formula & space group & system & experiment & theory & remark & result \\
\hline
C$_6$F$_8$O$_4$ & P$\bar{1}$ & +3% uniaxial strain along [100] & - & HSE06+D3 & - & volume 12.6 Å³/atom \\
BeCdGe2P4 & I-4 & - & - & PET-OMAD-S (machine-learned potential) & - & lowest optical phonon at the zone centre (negative if imaginary) 88.53 cm⁻¹ \\
SnSbSe2 & P21/m & -0.5% biaxial strain in the (001) plane & - & SevenNet-l3i5 (machine-learned potential) & - & energy relative to the unstrained cell 0.106 meV/atom; mean in-plane stress, positive in tension -0.124 GPa \\
ZrPdAuIn & F$\bar{4}$3m & +2% biaxial strain in the (111) plane & - & HSE06 & - & density of states within about 0.2 eV of the Fermi level 0.336 states/eV per atom; mean Fermi velocity 7.536 10⁵ m/s \\
ε-FeSi & P2$_1$3 & -4.5% biaxial strain in the (110) plane, other dimensions held & unstrained FeSi (P213): band gap 0.04 eV (approximate value, correlation-induced gap) & HSEsol & - & computed band gap 1.33 eV \\
BeCd$_3$S$_4$ & P$\bar{4}$3m & - & - & r²SCAN & - & shear modulus (Hill average) 24.24 GPa; Young's modulus (Hill average) 65.07 GPa; elastic constant C11 89.13 GPa; elastic constant C12 58.52 GPa; elastic constant C44 32.99 GPa \\
C$_4$H$_{10}$Se & P1 & +1.5% biaxial strain in the (010) plane & - & r²SCAN & doubtful & mean electron mass 1.07 m_e \\
InTlF6 & P-3 & - & - & PET-MAD-S 1.6 (machine-learned potential) & doubtful: it relaxed to a cell whose proportions differ from the given one's by over 8% & volume 15.0 Å³/atom \\
HfTi2Cr2N5 & R-3m & - & - & HSEsol & not the ground state & net moment 0.36 μB/atom \\
CoNiCu$_2$ & P$\bar{6}$m2 & - & - & HSE06 & doubtful & energy of formation 0.00 eV/atom \\
Ru$_5$Rh & C2/m & +2.4% biaxial strain in the (001) plane & - & GGA-PBEsol & - & density of states within about 0.4 eV of the Fermi level 0.930 states/eV per atom; energy relative to the unstrained cell 28.80 meV/atom; mean in-plane stress, positive in tension 13.58 GPa \\
GaSCl & Amm2 & - & - & HSEsol & - & computed band gap 3.76 eV \\
pyrochlore Lu$_2$V$_2$O$_7$ & - & at 8 GPa & - & GGA-PBEsol & - & volume 10.6 Å³/atom \\
CaSnO$_2$ & Pmmn & - & - & r2SCAN+rVV10 & - & energy of formation -2.26 eV/atom \\
ZnCd2Sn3O6 & P4mm & at 4 GPa & - & rev-vdW-DF2 & - & lattice constant a 3.969 Å; lattice constant c 11.68 Å; density 6.698 g/cm³; mean distance to the nearest neighbour 2.176 Å; shortest distance from Sn to its first shell of neighbours 2.216 Å; longest distance from Sn to its first shell of neighbours 2.335 Å \\
Ta$_2$Al & I4/mmm & - & Ta2Al (P42/mnm): formation enthalpy -34.2 kJ/mol (298 K, Knudsen effusion mass spectrometry) & rev-vdW-DF2 & doubtful: it includes the strain energy of another functional's geometry & energy of formation -0.10 eV/atom \\
FeCo2PtN & P4/mmm & - & - & GGA-PBEsol & - & lattice constant a 3.739 Å; lattice constant c 3.819 Å; density 11.91 g/cm³; mean distance to the nearest neighbour 2.032 Å; shortest distance from Fe to its first shell of neighbours 1.910 Å; longest distance from Fe to its first shell of neighbours 1.910 Å \\
Rb2SnSe2O8 & R-3m & - & - & OFR2 & - & energy of formation -1.17 eV/atom \\
Ba$_4$Zn$_6$TlCdSn$_8$ & I$\bar{4}$2m & - & - & HSE03 & - & volume 27.2 Å³/atom \\
MoPt$_2$S$_6$ & C2/m & - & - & r2SCAN+rVV10 & - & mean distance from the Mo site to its 6 nearest neighbours 2.461 Å \\
MgIn2Se4 & R-3m & - & - & r2SCAN+D3(BJ) & - & energy of formation -0.92 eV/atom \\
InGaSSe & P6$_3$mc & - & - & rev-vdW-DF2 & - & mean electron mass 0.11 m_e \\
PtIrGeSi & Pm & +1.5% biaxial strain in the (010) plane & - & r²SCAN & - & lattice constant a 5.618 Å; lattice constant b 3.553 Å; lattice constant c 6.226 Å; density 13.04 g/cm³; mean distance to the nearest neighbour 2.443 Å; shortest distance from Pt to its first shell of neighbours 2.434 Å \\
CuWS$_4$ & P2/c & at 6 GPa & - & r²SCAN & - & volume 16.9 Å³/atom \\
rhombohedral ordered MgS0.2Se0.2Te0.6 & R3m & - & - & PET-MAD-S 1.6 (machine-learned potential) & - & shear modulus (Hill average) 15.26 GPa; Young's modulus (Hill average) 40.70 GPa; elastic constant C11 64.84 GPa; elastic constant C12 28.80 GPa; elastic constant C13 26.49 GPa; elastic constant C33 73.14 GPa \\
ZnAl$_2$Te$_4$ & P$\bar{4}$2m & - & - & PET-OMAD-S (machine-learned potential) & - & volume 29.7 Å³/atom \\
Cd$_3$Zn$_2$Se$_4$Te & Imm2 & - & - & SevenNet-l3i5+D3(BJ) (machine-learned potential) & - & volume 27.1 Å³/atom \\
CsRbRuCl$_4$Br$_2$ & I$\bar{4}$m2 & - & - & HSEsol & - & largest spin moment on one atom 1.528 μB \\
Ti$_5$Al$_6$ & Cmmm & - & - & r²SCAN & - & volume 16.2 Å³/atom \\
HfV$_2$NiSi$_2$ & R$\bar{3}$m & - & - & r²SCAN & - & density 6.705 g/cm³; mean distance to the nearest neighbour 2.420 Å; lattice constant a 3.761 Å; lattice constant c 23.96 Å; mean distance from the Hf site to its 8 nearest neighbours 2.797 Å \\
Zr2IrNi3Si4 & P-4m2 & +0.5% biaxial strain in the (001) plane & - & r²SCAN & - & lattice constant a 3.865 Å; lattice constant c 9.378 Å; density 7.860 g/cm³; mean distance to the nearest neighbour 2.389 Å; shortest distance from Zr to its first shell of neighbours 2.945 Å; longest distance from Zr to its first shell of neighbours 3.385 Å \\
W$_6$AgSe$_8$ & R$\bar{3}$ & - & - & GGA-PBEsol & - & density of states within about 0.4 eV of the Fermi level 0.558 states/eV per atom \\